Computed values

V8Ru3Pd [P4/mmm] was studied in DFT-PBEsol, where its lowest optical phonon frequency at Γ (imaginary shown as negative) equals 56.79 cm⁻¹.